First-principles data

At the r²SCAN+SOC level, the zinc oxide ZnO (space group I4/m, tetragonal) shows a r2SCAN gap with the coupling of 1.51 eV. In the lab, ZnO (hexagonal, P63mc) shows a band gap of 3.3 eV. According to r²SCAN+SOC, the rubidium potassium fluoride Rb$_{3}$KF$_{4}$ (space group Pm$\bar{3}$m, cubic) has a r2SCAN gap with the coupling of 6.36 eV. According to r²SCAN+SOC, C$_{12}$H$_{2}$F$_{8}$N$_{2}$ (space group P2$_{1}$/c, monoclinic) has a r2SCAN gap with the coupling of 1.77 eV. At the r²SCAN+SOC level, CaV$_{2}$TeO$_{8}$ (space group C2/m, monoclinic) shows a r2SCAN gap with the coupling of 1.84 eV. At the r²SCAN+SOC level, FrIF$_{4}$ (space group I4/mcm, tetragonal) shows a r2SCAN gap with the coupling of 3.50 eV. According to r²SCAN+SOC, the calcium ruthenium phosphide Ca$_{2}$RuP$_{4}$ (space group Pbca, orthorhombic) has a r2SCAN gap with the coupling of 0.46 eV. At the r²SCAN+SOC level, K$_{4}$HI$_{2}$Cl (space group P2/m, monoclinic) shows a r2SCAN gap with the coupling of 4.27 eV. According to r²SCAN+SOC, TlCdSF (space group R-3m) has a r2SCAN gap with the coupling of 1.84 eV.